{"compound": "Sn4GeSiO8", "space_group": "P3m1, no. 156", "method": "MACE-MPA-0 (machine-learned potential)", "volume [Å³/atom]": 16.7}
{"compound": "Ga2Al2PAs3", "space_group": "P-4m2, no. 115", "method": "r²SCAN", "volume [Å³/atom]": 22.2}